tetragonal Al2 Cu1 Fe1 Rh2 Ti2 (space group P-4m2) by r2SCAN meta-GGA -> number of electrons in occupied 3d states per Cu atom 9.7, occupied Cu 3d band center relative to the Fermi level -3.69 eV, number of electrons in occupied 3p states per Al atom 2.5, occupied Al 3p band center relative to the Fermi level -3.46 eV